Task: estimate the PET-OMat-S (machine-learned potential) result for Co$_{2}$Pd$_{2}$Fe$_{3}$ [I4mm] (remark: doubtful: it relaxed to a cell whose proportions differ from the given one's by over 8%).
Answer: volume 13 Å³/atom

Task: estimate the rVV10 result for Fe$_{7}$Ru [Fm$\bar{3}$m].
Answer: density of states within about 0.2 eV of the Fermi level 1.650 states/eV per atom, spin polarisation near the Fermi level -26.01 % and largest spin moment on one atom 2.618 μB

Task: estimate the SevenNet-l3i5 (machine-learned potential) result for Na$_{4}$Cu$_{2}$I$_{5}$Cl [C2/m].
Answer: lowest optical phonon at the zone centre (negative if imaginary) -43.84 cm⁻¹

Task: estimate the r2SCAN meta-GGA result for Co$_{3}$Ni [Pmmn].
Answer: magnetic moment 1.5 μB/atom

Q: What does r2SCAN+SOC give for Nb$_{2}$As$_{2}$P [Cm] (remark: doubtful: it includes the strain energy of another functional's geometry)?
A: The formation energy is -0.6 eV/atom.

Task: estimate the DFT (PBEsol) result for Mn$_{3}$Si$_{4}$ [I4/mmm] (in the ferromagnetic phase).
Answer: lattice constant a 2.874 Å, lattice constant c 18.41 Å, density 6.055 g/cm³ and mean distance to the nearest neighbour 2.362 Å

Task: estimate the vdW-DF result for Cu$_{3}$CdO$_{4}$ [R$\bar{3}$m] (remark: doubtful: it includes the strain energy of another functional's geometry).
Answer: formation energy -0.6 eV/atom

Task: estimate the rev-vdW-DF2 result for La$_{2}$GeCl$_{2}$ [R$\bar{3}$m].
Answer: hole mass (harmonic mean over directions) 0.822 m_e

Q: What does HSE06 hybrid DFT give for CsGeBiI$_{6}$ [P312]?
A: The lattice constant a is 7.842 Å, the lattice constant c is 8.776 Å, the density is 4.178 g/cm³ and the mean distance to the nearest neighbour is 3.124 Å.

Q: What does MS2 give for In$_{2}$O$_{3}$ [C2/m] (external pressure of 15 GPa)?
A: The electron effective mass is 0.16 m_e.
Experiment gives In2O3 (cubic, Ia-3) at ambient pressure an electron mass of 0.3 m_e.

Task: estimate the r2SCAN meta-GGA result for Sr10N4SeS3 [P1] (-3% biaxial strain in the (010) plane, other dimensions held).
Answer: hole mass (harmonic mean over directions) 1.983 m_e, energy relative to the unstrained cell 19.29 meV/atom and mean in-plane stress, positive in tension -4.282 GPa

Task: estimate the rev-vdW-DF2 result for β-TeO2 [Pbca] (at 8 GPa).
Answer: electron effective mass 0.50 m_e

Task: estimate the r2SCAN meta-GGA result for YGaPbSi [P4/mmm].
Answer: density of states within about 0.2 eV of the Fermi level 0.435 states/eV per atom

Q: What does BEEF-vdW give for Sc4ZrLi5 [P4/mmm]?
A: The volume is 21 Å³/atom.

Task: estimate the r2SCAN meta-GGA result for KAuH3 [I4/mmm] (remark: doubtful).
Answer: electron effective mass 0.25 m_e

Q: What does DFT (PBEsol) give for filled skutterudite CaRu$_{4}$Sb$_{12}$?
A: The density is 7.934 g/cm³, the mean distance to the nearest neighbour is 2.661 Å, the lattice constant a is 9.274 Å and the mean distance from the Ru site to its 6 nearest neighbours is 2.609 Å.